DFT results

According to DFT (r2SCAN), La2Sc3In4 (space group P21/c) has an elastic stiffness C44 of 34.2 GPa, an elastic stiffness C55 of 43.7 GPa, an elastic stiffness C66 of 46.3 GPa, an elastic stiffness C15 of -8.8 GPa, an elastic stiffness C25 of -2.2 GPa and an elastic stiffness C35 of 1.3 GPa.

At the r2SCAN+rVV10 level, C₇H₁₄ClNS₂Sn (space group P1̄) shows an elastic stiffness C45 of 2.1 GPa, an elastic stiffness C46 of 0.0 GPa and an elastic stiffness C56 of 2.5 GPa.